DFT results

1. hydroxylated (101) surface of α-cristobalite SiO₂, 4.9 OH nm⁻², all single silanols, reaction O-Cu(dmap)* + H2 → O-CuH* + Hdmap (co-reactant's ligand exchange; following O-H* + Cu(dmap)2 → O-Cu(dmap)* + Hdmap; the grafted Cu is bonded to one O and one OH of the surface; dmap = 1-dimethylamino-2-propoxo), 1.63 nm² surface cell: rev-vdW-DF2//r2SCAN+rVV10 (remark: r2SCAN+rVV10 missed its lab check on barriers; the reference surface relaxed to a lower form) activation barrier relative to the adsorbed state 1.14 eV, saddle-point energy relative to the separated reactants 1.09 eV, reverse reaction barrier relative to the adsorbed product state 0.74 eV, energetic span δE, max(Ej − Ei) with state j after state i, desorption included 1.86 eV